First-principles data

* Si(100)-(2×1):F with F–Si–Si–F dimers, O atom (in O2Ru; bonded to Ru, and to Si of the surface) of reacted RuO4 (split into O2Ru (on Si) and 2 × O (on Si)), coverage 0.85 per nm²: r2SCAN+rVV10 (remark: other products may be lower) bond length O-Ru 1.79 Å, bond length O-Si (to the surface) 1.80 Å, height above the adsorbate-free surface's top heavy atom -1.2 Å
* 4H-SiC, chlorine dopant on a carbon site adjacent to a carbon-on-silicon antisite, 4H polytype, charge +2, spin 1/2, on the hexagonal site of Si and the quasi-cubic site of C, about Cs symmetry, nucleus: Si with 4 C at 1.87 to 1.92 Å, 2.8 Å from the atom with the most spin, mean of 2 alike: HSE06 (remark: the isotropic part lacks core polarization) isotropic ²⁹Si hyperfine coupling a -18.3 MHz, axial ²⁹Si hyperfine coupling b (A∥ = a + 2b) -1.62 MHz
* hydroxylated α-Al2O3(0001) (15.3 bridging OH/nm²), band of the bend of OH bonded to two Al (the highest in wavenumber of 3 such; one mode per cell) at the reacting site after the step O-H* + SiPh(OMe)3 → O-SiPh(OMe)2* + MeOH, 1.4 nm² cell: rev-vdW-DF2 (remark: such values missed their lab check in r2SCAN+rVV10; the product may have lower forms) harmonic wavenumber 987 cm-1
* α-cristobalite SiO2(101) at a hydroxyl coverage of 4.9 nm⁻² (one OH per silanol Si), reaction O-ZrI3* + H2O → O-ZrI2(OH)* + HI (co-reactant's ligand exchange; following O-H* + ZrI4 → O-ZrI3* + HI; the grafted Zr is bonded to one O and one OH of the surface), 1.63 nm² cell: HSE06-D3(BJ)//r2SCAN+rVV10 with a ωB97M-V cluster correction (remark: r2SCAN+rVV10 missed its lab check on barriers) activation barrier (from the adsorbed state) 1.37 eV, transition-state energy (relative to the separated reactants) 0.31 eV, reverse barrier (from the adsorbed products) 0.65 eV, overall barrier (largest rise from any state to a later one, desorption included) 1.37 eV
* clean NiAl(110) surface, ordered monolayer of the carboxylic acid C8H8O2 (R-COOH → RCOO* + ½ H2, R = benzyl), 4.33 molecules per nm², 2 per cell: rev-vdW-DF2 (remark: not checked against measurements) reaction energy per molecule (from the uncoated surface and the gas, negative if favourable) -1.88 eV, reaction energy per area (from the uncoated surface and the gas, negative if favourable) -8.1 eV/nm², work function of the uncoated surface 4.89 eV
* sixth transition state in the aqueous cleavage of the Si-N bond of Si(NH2)F2-NHSiH3 (a cluster model of silicon nitride) by HF with H3PO4, 3 further explicit waters, etchant at 1 mol/L, its parts already together, associative path; at this point: Si-N breaks and H transfer: B3LYP-D4/C-PCM Si-N distance (bond to the leaving group) 3.113 Å, magnitude of the imaginary frequency 66 cm-1
* SiCl2F2* → SiCl2F* + F* elementary reaction on Si-terminated ZrSi2 ((021) facet, axes c < a < b): RPBE//rev-vdW-DF2 (remark: DFT didn't follow the whole path) energy of the transition state relative to the gas-phase reactant 1.09 eV
* a-InGaZnO (In:Ga:Zn = 1:1:4), Ga atom (bonded to 4 O at 1.84 to 1.92 Å), defect-free, quenched sample 5: LAK on r2SCAN geometries (remark: such values missed their lab check; a learned potential made the glass) quadrupole coupling C_Q of ⁷¹Ga -14.5 MHz